Calculated properties

hexagonal close-packed aluminum, substitutional Ge, 3.12% Ge doping / DFT (r2SCAN) / density of states within about 0.4 eV of the Fermi energy: 0.384 states/eV per atom
CuZr2As4 (space group P-4m2), P-on-As substitution (site 1 of 3), site fraction 1/16 / r2SCAN+SOC / density of states within about 0.4 eV of the Fermi energy: 0.233 states/eV per atom
Ta2Hf3S3Se7 (space group P3m1), F-on-S substitution (site 2 of 3), site fraction 1/9 / HSE06+D3(BJ) / density of states within about 0.4 eV of the Fermi energy: 0.306 states/eV per atom
InNi3 (space group P63/mmc), Ag-on-Ni substitution, 5.56% Ag doping / DFT (PBEsol) / density of states within about 0.4 eV of the Fermi energy: 1.188 states/eV per atom / maximum local spin moment: 0.131 μ_B
Pd2NiIn3 (space group P4/mmm) / DFT (PBEsol) / density of states within about 0.4 eV of the Fermi energy: 0.391 states/eV per atom
BiTi4N2S (space group P-6m2) / DFT (r2SCAN) / density of states within about 0.4 eV of the Fermi energy: 0.499 states/eV per atom
ZnMg5 (space group R32), neutral vacancy on the Zn sublattice, 48-site supercell / HSE03 (remark: doubtful) / density of states within about 0.4 eV of the Fermi energy: 0.305 states/eV per atom
TaHf2S4Te2 (space group Cm) / HISS / density of states within about 0.4 eV of the Fermi energy: 0.415 states/eV per atom
Ga4Zn3PdSr2 (space group C222), Al-on-Ga substitution (site 2 of 3), site fraction 1/12 / hybrid DFT (HSE06) / density of states within about 0.4 eV of the Fermi energy: 0.347 states/eV per atom
Al6Sr5 (space group P-6m2), neutral vacancy on the Sr sublattice (5-fold site), 33-site supercell / HISS / density of states within about 0.4 eV of the Fermi energy: 0.554 states/eV per atom
Pt8YLa3 (space group Cm), Ag-on-Pt substitution (site 1 of 4), site fraction 1/24 / r2SCAN+rVV10 / density of states within about 0.4 eV of the Fermi energy: 0.466 states/eV per atom
SnTiNb2S8, neutral Nb vacancy (site 1 of 2) in a sheet, 36-atom cell / HISS / density of states within about 0.4 eV of the Fermi energy: 0.137 states/eV per atom
Ru3Co3Ge2Si4 (space group Amm2), neutral Co-on-Ge antisite, 36-atom cell / hybrid DFT (HSE06) / density of states within about 0.4 eV of the Fermi energy: 0.236 states/eV per atom / spin polarization around the Fermi energy: 31.05 % / total spin magnetic moment of the cell: 10.63 μ_B / maximum local spin moment: 1.756 μ_B
Ga3Ta2Hf3 (space group P63/mcm), Ge-on-Ga substitution, site fraction 1/12 / DFT (PBEsol) / density of states within about 0.4 eV of the Fermi energy: 0.508 states/eV per atom
Zn9PdRh2 (space group P4/mmm) / DFT (PBEsol) / density of states within about 0.4 eV of the Fermi energy: 0.391 states/eV per atom
Zn2Ag3Sc (space group P63/mmc) / hybrid DFT (HSE06) / density of states within about 0.4 eV of the Fermi energy: 0.413 states/eV per atom
Y6SnP2S3 (space group P-1), neutral S-on-P antisite, 36-atom cell / DFT (PBEsol) / density of states within about 0.4 eV of the Fermi energy: 0.331 states/eV per atom
CuYMg (space group P-62m) / MN12-SX / density of states within about 0.4 eV of the Fermi energy: 0.707 states/eV per atom
FeMn3Sc2 (space group P63/mmc), neutral Sc antisite on the Fe site, 36-site supercell / hybrid DFT (HSE06) / density of states within about 0.4 eV of the Fermi energy: 0.612 states/eV per atom / spin polarization around the Fermi energy: -50.29 % / total spin magnetic moment of the cell: 58.9 μ_B / maximum local spin moment: 3.459 μ_B
Ti7ZrC4 (space group Pm), neutral vacancy on the Ti sublattice (site 5 of 5), 36-site supercell / DFT (PBEsol) / density of states within about 0.4 eV of the Fermi energy: 0.650 states/eV per atom
Sn3GaIn12 (space group P4/mmm) / DFT (r2SCAN) (remark: doubtful) / density of states within about 0.4 eV of the Fermi energy: 0.485 states/eV per atom
Si3Te4 (space group C2/m) / DFT (r2SCAN) / density of states within about 0.4 eV of the Fermi energy: 0.310 states/eV per atom
ditungsten trinitride (W2N3) (space group Cm) / DFT (PBEsol) (remark: doubtful: the average over energy may be far from the value at the Fermi level itself, and can even change the other way) / density of states within about 0.4 eV of the Fermi energy: 0.099 states/eV per atom
TaNbMnRu3 (space group I4/mmm) / MS-PBEl / density of states within about 0.4 eV of the Fermi energy: 0.562 states/eV per atom / spin polarization around the Fermi energy: 10.58 % / maximum local spin moment: 3.842 μ_B